Calculated properties

formula  case  method  remark  result
clean Ge(100)-p(2×2) buckled-dimer surface after addition of 1.6 Cl atoms per nm²  recoil ejection of Cl from the surface, PKA: outermost Cl with 1 Cl–Ge bond to the surface, E_PKA = 4.011 eV, direction: outward normal, cell: 1.28 nm², temperature: 0 K, one trajectory  r2SCAN molecular dynamics  -  force pulling the Cl back (at 13.16 fs) 2.19 eV/Å; force pulling the Cl back (at 24.93 fs) 1.87 eV/Å; force pulling the Cl back (at 42.28 fs) 1.34 eV/Å; force pulling the Cl back (at 64.3 fs) 0.63 eV/Å; force pulling the Cl back (at 90.46 fs) 0.26 eV/Å
indium gallium oxide (amorphous, 1 In per 5 Ga)  Ga atom (bonded to 5 O and 1 H; to 6 O without the defect; 2.19 Å from the defect) at an O vacancy holding one H (charge -1; as H on metal; the missing O was bonded to 3 Ga; nearest metals Ga at 2.0 Å, Ga at 2.2 Å, Ga at 2.2 Å, Ga at 3.4 Å and In at 3.5 Å)  HSE06 on r2SCAN geometries  such values missed their lab check; a learned potential made the glass; it may ionize in a larger cell; metals trap two of the electrons, and in HSE06 such forms are almost never as stable as charge +1  quadrupole coupling C_Q of ⁷¹Ga -15.4 MHz
GaP  missing Ga atom next to Si on the Ga site (V_Ga–Si_Ga), charge -1, spin 1/2, about C1 symmetry, nucleus: P with 3 Ga at 2.31 to 2.33 Å, 3.63 Å from the atom with the most spin  PBEsol on HSE06 geometries  -  net spin on the atom (in its Voronoi cell) 0.017 electrons
gallium zinc oxide (amorphous, 1 Ga per 1 Zn)  Ga atom (bonded to 4 O; 3.75 Å from the defect) at interstitial H (charge -1; as H on metal; nearest metals Zn at 1.6 Å, Zn at 2.2 Å, Zn at 2.4 Å, Zn at 2.8 Å and Ga at 2.8 Å)  LAK on r2SCAN geometries  such values missed their lab check; a learned potential made the glass; usually not the lowest form at this charge; includes a lasting rearrangement of the glass  quadrupole coupling C_Q of ⁷¹Ga -35.1 MHz
Sn_1 on Ru(0001)  -  r2SCAN+rVV10  this method missed its lab check on metal adatoms  adsorption energy from the free atom (negative if bound) -4.707 eV
Si(111) with a monolayer of H in on-top sites (one per top-layer Si)  one impact of a neutral 50 eV Ar atom, θ = 0°, impact point 0.1 Å from the uppermost Si atom, impact parameter 0.10 Å to an H at +1.5 Å and 0.10 Å to an Si at 0 Å relative to the top, Ts = 0 K  PBEsol on r2SCAN geometries  not checked against measurements; the slab is thin for this impact; one trajectory, not a mean  lasting energy change (of the relaxed slab and whatever left it, at rest, over the untouched slab and the free projectile) 8.74 eV
SiHCl3 coadsorbed with a pre-existing C6H6 adlayer (1.7 per nm²) on Si-terminated C54-TiSi2(111)  simulation cell of 1.82 nm² in the surface plane  rev-vdW-DF2  an adsorbed state may be short-lived  longest Cl-Si bond length within the adsorbate 2.06 Å; Si-H bond length within the adsorbate 1.48 Å
the reaction HfCp2(NH)* → HfCp(NH)* + (Cp)* on Hf/N-terminated HfN(100)  -  harmonic transition-state theory on rev-vdW-DF2  this method missed its lab check on barriers  log10 of the backward rate constant in s⁻¹ (300 °C, per site at unit coverages) 8.2